Simulation summary

| formula | symmetry | case | method | remark | result |
|---|---|---|---|---|---|
| adsorbed cyclo-CCHCHCHCH on the (110) surface of molybdenum | - | - | rev-vdW-DF2 | - | shortest bond from adsorbate C to surface Mo 2.17 Å; longest C-C bond length within the adsorbate 1.45 Å; longest C-H bond length within the adsorbate 1.12 Å |
| bare Ru(0001) | - | reaction Si(nBu)(OH)3 → C4H11O3Si* + H* (by C-H scission; Si(nBu)(OH)3 = butyltrihydroxysilane), 1.01 nm² cell, gas at 10 Pa | transition-state theory on rev-vdW-DF2//r2SCAN+rVV10 | this method missed its lab check on sticking probabilities; crowded by its periodic images; with estimated vibrations | log10 of the rate constant of the reaction from the adsorbed state in s⁻¹ (250 °C) 8.8 |
| unsupported 6-cation-layer (001) slab cleaved from ferroelectric o-HfO₂ (Pca21) | - | polar axis [001], (1×2) slab, 2 OH⁻/H⁺ adsorbed on the positive/negative faces and 1 Hf-site Ce per 52 Å² cell, dopants in the first cation layer of the positively polarized face | r2SCAN on r2SCAN+rVV10 geometries | the same calculation in r2SCAN+rVV10 missed its lab check; includes a lasting rearrangement of the host with the dopants in the middle | segregation energy from the film's middle (negative if favorable) -0.891 eV per Ce |
| amorphous In-Ga-Zn oxide (In:Ga:Zn = 1:4:1) | - | Ga atom (neighbours O at 1.82, 1.87 and 1.94 Å; H at 1.56 Å; nearest metal Zn at 3.02 Å; 1.56 Å from the defect) at an O vacancy holding two H (charge +2; as one H on metal and a hydroxyl; the missing O was bonded to 3 Ga; nearest metals Ga at 1.8 Å, Ga at 2.4 Å, Ga at 2.8 Å, Ga at 2.9 Å and Ga at 3.1 Å) | r2SCAN ΔSCF | not checked against measurements; a learned potential made the glass; without the cell's charged background, about 0.2 eV higher per unit of positive charge | core-level Ga 2p binding-energy shift (relative to its element's mean in the defect-free film) 0.02 eV |
| quartz (silica) | #154 | (Oᵢ + Hf_{Si}) complex, charge -1, spin 1/2, about C1 symmetry, nucleus: Si with 4 O at 1.59 to 1.63 Å, 2.96 Å from the atom with the most spin | PBEsol on HSE06 geometries | - | net spin on the atom (in its Voronoi cell) 0.000 electrons |
| reaction Ir(C2H4)2(Cp)* → Ir(C2H4)2* + (Cp)* on Al/Ir-terminated IrAl(110) | - | - | optB88-vdW//rev-vdW-DF2 | the same calculation in rev-vdW-DF2 missed its lab check; the path may rise further; a lower path, on which other bonds change too, may exist; only an estimate, as no saddle converged | activation barrier from the adsorbed reactant 1.57 eV; energy of the transition state relative to the gas-phase reactant 0.86 eV |
| α-alumina | #167 | (F_{O} + C_{Al}) complex, charge 0, C1 symmetry, local vibrational mode: the highest of 2 | RPBE at r2SCAN's lattice | its lab check passed, but had no case like this | harmonic wavenumber 949 cm-1 |
| reactant complex of the gas-phase abstraction Ru(chd)(CO)3 + Cl → Ru(cyclo[CH2CHCHCHCHCH])(CO)3 + HCl | - | doublet; chd: 1,3-cyclohexadiene | ωB97M-V//ωB97X-D3(BJ) | not checked against measurements | enthalpy at 298 K relative to the separated reactants -143.7 kJ/mol |